DFT results

orthorhombic lanthanum gallate (Pnma, No. 62) (partner: Al(001), face: (0 0 1)) was studied in r2SCAN, where its adhesion work on the Al(001) surface (r2SCAN meta-GGA) equals 1.05 J m-2, its W_ad/W_coh with Al(001) (r2SCAN) equals 0.49 and its γ_int with Al(001) (r2SCAN) equals 2.02 J m-2. Nb5S4 (I4/m, No. 87) was studied in r2SCAN, where its adhesion work on the Al(001) surface (r2SCAN meta-GGA) equals 1.14 J m-2, its γ_int with Al(001) (r2SCAN) equals 0.84 J m-2 and its W_ad/W_coh with Al(001) (r2SCAN) equals 0.53. Within r2SCAN, CsLaO2 (R-3m, No. 166) (partner: Al(001)) is found to have an adhesion work on the Al(001) surface (r2SCAN meta-GGA) of 0.81 J m-2, a W_ad/W_coh with Al(001) (r2SCAN) of 0.38 and a γ_int with Al(001) (r2SCAN) of 0.65 J m-2.